DFT results

Cr2TaMoC4 (Pmm2), -1.5% uniaxial strain along [010] / GGA-PBEsol / volume 9.4 Å³ per atom